compound  space group  case  functional  remark  root mean square deviation (RMSD) of atomic positions from the lattice sites [angstrom]  largest principal strain against the perfect crystal at equal volume, in any cell, uncertain by up to 2 points [%]
PtAl<sub>2</sub>  Fm-3m  randomly located platinum vacancy defects (V_Pt), c = 5.8/100 per lattice site, or 17% relative to Pt sites only  DFT-PBEsol  -  0.10  0.8
AuAl2  Fm-3m  antisite disorder, long-range order parameter 0.00, where 1 is ordered and 0 random  DFT-PBEsol  the lattice partly rebuilt itself on relaxing; a cell changed shape, which a film might not allow; not fully relaxed  0.89  4.6
Mo  Im-3m  Zn randomly substituted for Mo, defect-to-lattice-site ratio 12.0:100  DFT-PBEsol  -  0.05  0.3
CoSi<sub>2</sub>  Fm-3m  Ag randomly substituted for Co, c = 5.8/100 per lattice site, or 17% relative to Co sites only  DFT-PBEsol  -  0.14  1.0
Cu  Fm-3m  Ni randomly substituted for Cu, defect-to-lattice-site ratio 5.8:100  DFT-PBEsol  -  0.01  0.2